Calculations on a Sb_Te center in TaMoSe3Te (P3m1) (substituted fraction x = 1/4) with GGA-PBE yield a density of states within about 0.4 eV of the Fermi energy of 0.402 states/eV per atom.
Calculations on Mg2Zn2SSeTe2 (Pm) with AM05 yield an average volume per atom of 27 Å^3/atom.
Calculations on the (100) surface plane of CsFe2SiAs (I4mm) (7.3 Å thick) with GGA-PBE yield a work function Φ of 2.7 eV.
Calculations on the (001) surface plane of W2MoSi6 (C2/m) (4.5 Å thick) with GGA-PBE yield an average nearest-neighbour interatomic distance of 2.538 Å, a height difference between the highest and lowest nuclei in the film of 3.514 Å and a smallest interatomic separation of 2.519 Å.
Calculations on a Cd_In center (site 1 of 2) in ordered In0.5Ga0.5P (R3m) (substituted fraction x = 1/8) with GGA-PBEsol yield a unit-cell parameter a of 3.980 Å, a lattice parameter c of 39.55 Å, a ⟨dNN⟩ (dopant site, 4-fold coordination) of 2.489 Å and a ΔV_atom/V_atom of -0.400 %.
Calculations on a C_N center (next to 6 W) in TaW2N3 (P-6m2) (substituted fraction x = 1/12) with rVV10 (remark: doubtful: it includes the strain energy of another functional's geometry) yield a substitution energy E_sub of -0.6 eV.
With GGA-PBEsol, we obtain for a substitutional vanadium impurity at the W site in WGeSi (I4mm) (V doping level: 20%) a unit-cell parameter a of 3.243 Å, a lattice parameter c of 8.005 Å, a ⟨dNN⟩ (dopant site, 10-fold coordination) of 2.623 Å and a ΔV_atom/V_atom of -0.953 %.
With DFT-LDA, we obtain for the (10-10) surface plane of TaMoN2 (P-3m1) (9.9 Å thick) an average nearest-neighbour interatomic distance of 2.117 Å, a height difference between the highest and lowest nuclei in the film of 8.647 Å and a smallest interatomic separation of 2.075 Å.
Calculations on the (010) surface plane of TiNbAl4 (Amm2) (7.8 Å thick) with GGA-PBEsol (remark: doubtful: it includes the strain energy of another functional's geometry) yield a surface energy σ of 2.1 J m-2.
With GGA-PBE, we obtain for Te substituting for I in Sr2H3I (P-3m1) (1 in 4) (remark: doubtful) a total magnetization of the cell of 0.334 μB and a maximum local spin moment of 0.021 μB.
Calculations on the (11-20) surface plane of Pb3SSeTe (P3m1) (6.5 Å thick) with GGA-PBEsol yield a surface energy σ of 0.5 J m-2.
With r²SCAN, we obtain for a neutral Se vacancy in Pb5S3Se2 (C2/m) (30-atom cell, from the pure elements) a formation energy of 2.5 eV.
Calculations on the (100) surface plane of YMn2GeC (Cmcm) (7.4 Å thick) with r²SCAN yield a theoretical E_gap of 0.0 eV.
Calculations on the (010) surface of CuSe2 (Pnnm) (12.2 Å film) with PET-OMAD-S (machine-learned potential) yield a surface energy σ of 0.2 J m-2.
Calculations on Cd6Te4SSe (Cm) with HSE06@PBE yield a theoretical E_gap of 1.3 eV.
With MACE-MPA-0 (machine-learned potential), we obtain for CuSn4 (Ccce) an average volume per atom of 25 Å^3/atom.